Simulation summary

PuSi2 (space group P6/mmm), neutral Si vacancy, 36-atom cell / HSE06 (remark: not the ground state) / density of states within about 0.4 eV of the Fermi energy: 0.407 states/eV per atom / spin polarization near the Fermi level: -17.59 % / max. atomic spin moment ms: 4.954 Bohr magnetons
AuCu₄Sn (space group No. 216), neutral gold-site vacancy, 24-atom host supercell / PBEsol / density of states within about 0.4 eV of the Fermi energy: 0.383 states/eV per atom